Calculated properties

* amorphous indium gallium oxide with an atomic In:Ga ratio of 1:1, O atom (bonded to 1 In and 2 Ga; 2.06 Å from the defect) at an O vacancy (charge +2; the missing O was bonded to 1 In and 2 Ga; nearest metals Ga at 1.8 Å, In at 1.9 Å, Ga at 2.9 Å, Ga at 3.2 Å and In at 3.7 Å): DFT (r2SCAN) (remark: such values missed their lab check; a learned potential made the glass) ¹⁷O NMR quadrupolar coupling parameter C_Q 6.18 MHz, quadrupolar asymmetry parameter η_Q 0.64
* amorphous indium gallium oxide with an atomic In:Ga ratio of 1:2, O atom (bonded to 1 In and 2 Ga; 2.48 Å from the defect) at interstitial H (charge -1; as H on metal; nearest metals Ga at 1.6 Å, Ga at 1.8 Å, Ga at 2.9 Å, Ga at 3.1 Å and In at 3.2 Å): LAK on r2SCAN geometries (remark: such values missed their lab check; a learned potential made the glass; usually not the lowest form at this charge; includes a lasting rearrangement of the glass) ¹⁷O NMR quadrupolar coupling parameter C_Q 4.69 MHz
* amorphous indium zinc oxide with an atomic In:Zn ratio of 2:1, O atom (bonded to 3 In and 2 Zn; 3.61 Å from the defect) at interstitial H (charge -1; as H on metal; nearest metals In at 1.8 Å, Zn at 2.2 Å, Zn at 2.5 Å, In at 2.7 Å and In at 3.0 Å): HSE06 on r2SCAN geometries (remark: such values missed their lab check; a learned potential made the glass; usually not the lowest form at this charge; includes a lasting rearrangement of the glass) ¹⁷O NMR quadrupolar coupling parameter C_Q 3.72 MHz
* amorphous In-Ga-Zn oxide (In:Ga:Zn = 2:3:1), O atom (bonded to 1 In and 2 Ga; 2.97 Å from the defect) at an O vacancy (charge +2; the missing O was bonded to 1 In and 2 Ga; nearest metals Ga at 2.4 Å, In at 2.5 Å, Ga at 3.4 Å, In at 3.4 Å and Ga at 3.4 Å): LAK on r2SCAN geometries (remark: such values missed their lab check; a learned potential made the glass; includes a lasting rearrangement of the glass) ¹⁷O NMR quadrupolar coupling parameter C_Q 4.14 MHz
* amorphous indium gallium oxide with an atomic In:Ga ratio of 2:1, O atom (bonded to 3 In; 2.90 Å from the defect) at an O vacancy holding one H (charge +1; as H on metal; the missing O was bonded to 2 In and 1 Ga; nearest metals Ga at 1.9 Å, In at 2.3 Å, In at 2.6 Å, In at 3.2 Å and In at 3.4 Å): HSE06 on r2SCAN geometries (remark: such values missed their lab check; a learned potential made the glass) ¹⁷O NMR quadrupolar coupling parameter C_Q 4.43 MHz
* amorphous 1:1:4 indium-gallium-zinc oxide, O atom (bonded to 1 In, 1 Ga and 2 Zn at 1.86 to 2.40 Å), quenched structure 6, no defects: LAK on r2SCAN geometries (remark: such values missed their lab check; a learned potential made the glass) ¹⁷O NMR quadrupolar coupling parameter C_Q -3.13 MHz
* amorphous indium gallium oxide with an atomic In:Ga ratio of 1:5, O atom (bonded to 3 Ga; 3.26 Å from the defect) at an O vacancy holding one H (charge +1; as H on metal; the missing O was bonded to 1 In and 2 Ga; nearest metals Ga at 2.0 Å, In at 2.1 Å, Ga at 3.0 Å, Ga at 3.1 Å and Ga at 3.6 Å): LAK on r2SCAN geometries (remark: such values missed their lab check; a learned potential made the glass) ¹⁷O NMR quadrupolar coupling parameter C_Q 5.13 MHz
* amorphous 3:2:1 indium-gallium-zinc oxide, O atom (bonded to 3 In and 1 Zn; 3.37 Å from the defect) at an O vacancy holding one H (charge +1; as H on metal; the missing O was bonded to 1 In, 1 Ga and 2 Zn; nearest metals Ga at 1.9 Å, Zn at 2.3 Å, In at 2.5 Å, Zn at 2.6 Å and Ga at 3.2 Å): LAK on r2SCAN geometries (remark: such values missed their lab check; a learned potential made the glass; includes a lasting rearrangement of the glass) ¹⁷O NMR quadrupolar coupling parameter C_Q -2.22 MHz
* amorphous gallium zinc oxide with an atomic Ga:Zn ratio of 1:1, O atom (bonded to 1 Ga and 3 Zn at 1.85 to 2.38 Å), quenched structure 8, no defects: LAK on r2SCAN geometries (remark: such values missed their lab check; a learned potential made the glass; the sign means little, as η is near 1) ¹⁷O NMR quadrupolar coupling parameter C_Q 2.22 MHz
* amorphous 3:1:2 indium-gallium-zinc oxide, O atom (bonded to 4 In; 2.61 Å from the defect) at an O vacancy with one H 2.3 Å away (charge -1; as H on metal; the missing O was bonded to 3 In and 1 Ga; the metals nearest to the vacant site are Ga at 1.8 Å, In at 2.1 Å, In at 2.3 Å, In at 2.7 Å and Zn at 3.0 Å): LAK on r2SCAN geometries (remark: such values missed their lab check; a learned potential made the glass; the structure isn't a minimum in HSE06; it may ionize in a larger cell; metals trap two of the electrons, and in HSE06 such forms are almost never as stable as charge +1) ¹⁷O NMR quadrupolar coupling parameter C_Q 1.33 MHz
* amorphous In-Ga oxide (In:Ga = 3:1), O atom (bonded to 3 In; to 3 In and 1 Ga without the defect; 2.46 Å from the defect) at an O vacancy (charge +2; the missing O was bonded to 4 In; nearest metals In at 2.5 Å, In at 2.6 Å, In at 2.7 Å, In at 2.8 Å and Ga at 2.9 Å): HSE06 on r2SCAN geometries (remark: such values missed their lab check; a learned potential made the glass) ¹⁷O NMR quadrupolar coupling parameter C_Q 5.77 MHz
* amorphous gallium zinc oxide with an atomic Ga:Zn ratio of 5:1, O atom (bonded to 1 Ga and 2 Zn; 3.90 Å from the defect) at interstitial H (charge +1; as a hydroxyl; nearest metals Ga at 2.4 Å, Ga at 2.5 Å, Ga at 2.5 Å, Zn at 3.0 Å and Ga at 3.1 Å): LAK on r2SCAN geometries (remark: such values missed their lab check; a learned potential made the glass) ¹⁷O NMR quadrupolar coupling parameter C_Q 4.48 MHz
* amorphous In-Ga-Zn oxide (In:Ga:Zn = 1:1:2), O atom (bonded to 2 In, 1 Ga and 1 Zn; 2.99 Å from the defect) at an O vacancy with one H 3.1 Å away (charge -1; as H on metal; the missing O was bonded to 1 In, 1 Ga and 2 Zn; the metals nearest to the vacant site are In at 1.7 Å, In at 2.1 Å, Zn at 2.2 Å, Ga at 2.7 Å and Zn at 3.2 Å): LAK on r2SCAN geometries (remark: such values missed their lab check; a learned potential made the glass; metals trap two of the electrons, and in HSE06 such forms are almost never as stable as charge +1; includes a lasting rearrangement of the glass) ¹⁷O NMR quadrupolar coupling parameter C_Q -2.61 MHz
* amorphous 2:1:1 indium-gallium-zinc oxide, O atom (bonded to 2 In and 1 Ga; to 3 In and 1 Ga without the defect; 3.10 Å from the defect) at interstitial H (charge -1; as H on metal; nearest metals In at 1.8 Å, In at 2.1 Å, In at 2.8 Å, Ga at 3.1 Å and In at 3.2 Å): DFT (r2SCAN) (remark: such values missed their lab check; a learned potential made the glass; usually not the lowest form at this charge) ¹⁷O NMR quadrupolar coupling parameter C_Q -4.27 MHz, quadrupolar asymmetry parameter η_Q 0.86
* amorphous 1:4:1 indium-gallium-zinc oxide, O atom (bonded to 1 In and 2 Zn at 1.91 to 1.99 Å), quenched structure 3, no defects: r2SCAN with semicore states (remark: such values missed their lab check; a learned potential made the glass) ¹⁷O NMR quadrupolar coupling parameter C_Q 5.71 MHz
* amorphous indium zinc oxide with an atomic In:Zn ratio of 1:2, O atom (bonded to 2 In and 1 Zn at 1.96 to 2.14 Å), quenched structure 4, no defects: r2SCAN with semicore states (remark: such values missed their lab check; a learned potential made the glass) ¹⁷O NMR quadrupolar coupling parameter C_Q 5.27 MHz
* amorphous gallium zinc oxide with an atomic Ga:Zn ratio of 1:2, O atom (bonded to 1 Ga and 2 Zn; 3.60 Å from the defect) at an O vacancy holding one H (charge +1; as H on metal; the missing O was bonded to 1 Ga and 3 Zn; nearest metals Ga at 1.9 Å, Zn at 2.0 Å, Zn at 2.5 Å, Zn at 2.6 Å and Zn at 3.5 Å): HSE06 on r2SCAN geometries (remark: such values missed their lab check; a learned potential made the glass) ¹⁷O NMR quadrupolar coupling parameter C_Q 4.73 MHz
* amorphous 1:2:1 indium-gallium-zinc oxide, O atom (bonded to 1 In, 2 Ga and 1 Zn; 2.91 Å from the defect) at interstitial H (charge +1; as a hydroxyl; nearest metals Ga at 2.3 Å, Ga at 2.4 Å, In at 2.8 Å, Ga at 2.9 Å and In at 3.0 Å): DFT (r2SCAN) (remark: such values missed their lab check; a learned potential made the glass; includes a lasting rearrangement of the glass) ¹⁷O NMR quadrupolar coupling parameter C_Q 2.14 MHz, quadrupolar asymmetry parameter η_Q 0.77
* amorphous gallium zinc oxide with an atomic Ga:Zn ratio of 2:1, O atom (bonded to 2 Ga and 1 Zn; 3.03 Å from the defect) at interstitial H (charge +1; as a hydroxyl; nearest metals Ga at 2.3 Å, Zn at 2.4 Å, Ga at 2.5 Å, Ga at 2.5 Å and Zn at 2.6 Å): LAK on r2SCAN geometries (remark: such values missed their lab check; a learned potential made the glass) ¹⁷O NMR quadrupolar coupling parameter C_Q 5.07 MHz
* amorphous In-Ga-Zn oxide (In:Ga:Zn = 2:1:3), O atom (bonded to 1 In and 3 Zn; 3.65 Å from the defect) at interstitial H (charge -1; as H on metal; nearest metals Zn at 1.7 Å, In at 1.8 Å, Zn at 2.7 Å, Zn at 2.8 Å and Zn at 3.0 Å): LAK on r2SCAN geometries (remark: such values missed their lab check; a learned potential made the glass; usually not the lowest form at this charge; includes a lasting rearrangement of the glass) ¹⁷O NMR quadrupolar coupling parameter C_Q 1.50 MHz
* amorphous Ga₂O₃, O atom (bonded to 3 Ga; 3.33 Å from the defect) at an O vacancy with one H 2.3 Å away (charge -1; as H on metal; the missing O was bonded to 3 Ga; the metals nearest to the vacant site are Ga at 1.0 Å, Ga at 1.7 Å, Ga at 3.0 Å, Ga at 3.5 Å and Ga at 3.6 Å): HSE06 on r2SCAN geometries (remark: such values missed their lab check; a learned potential made the glass; metals trap two of the electrons; includes a lasting rearrangement of the glass) ¹⁷O NMR quadrupolar coupling parameter C_Q 7.13 MHz
* amorphous In-Ga-Zn oxide (In:Ga:Zn = 10:1:1), O atom (neighbours In at 2.07 Å (which has 5 O), In at 2.12 Å (6 O), In at 2.13 Å (6 O); 2.69 Å from the defect) at interstitial H (charge -1; as H on metal; nearest metals In at 1.8 Å, Ga at 2.3 Å, In at 2.9 Å, In at 2.9 Å and In at 3.7 Å): DFT (r2SCAN) (remark: such values missed their lab check; a learned potential made the glass; usually not the lowest form at this charge; the sign means little, as η is near 1) ¹⁷O NMR quadrupolar coupling parameter C_Q -3.54 MHz, quadrupolar asymmetry parameter η_Q 0.99
* amorphous 1:3:2 indium-gallium-zinc oxide, O atom (bonded to 1 Ga and 2 Zn; 3.31 Å from the defect) at interstitial H (charge +1; as a hydroxyl; nearest metals Ga at 2.3 Å, Zn at 2.4 Å, Zn at 2.4 Å, Ga at 2.7 Å and Zn at 2.7 Å): LAK on r2SCAN geometries (remark: such values missed their lab check; a learned potential made the glass) ¹⁷O NMR quadrupolar coupling parameter C_Q 3.89 MHz
* amorphous In-Ga-Zn oxide (In:Ga:Zn = 4:1:1), O atom (bonded to 4 In; 2.67 Å from the defect) at interstitial H (charge -1; as H on metal; nearest metals Zn at 1.6 Å, In at 2.4 Å, Ga at 2.9 Å, In at 3.0 Å and In at 3.0 Å): HSE06 on r2SCAN geometries (remark: such values missed their lab check; a learned potential made the glass; usually not the lowest form at this charge) ¹⁷O NMR quadrupolar coupling parameter C_Q 2.52 MHz